Computed values

With rev-vdW-DF2, we obtain for Hf2TiTe6 (C2/m) (+2% biaxial strain in the (100) plane) a mean atomic volume of 30 A^3/atom.